Computed values

Crystal & Space group & Theory & Result \\
\hline
LiTlSe2 & I-42d & r2SCAN & mass density 5.61 g/cm^3; ΔE vs. competing phases -17 meV atom⁻¹; E$_{coh}$ per atom 2.92 eV/atom \\
orthorhombic Co$_{3}$CsS$_{4}$ & Ima2 & r2SCAN & largest atom-resolved magnetic moment 2.34 μ_B; magnetic polarization J 0.00 T \\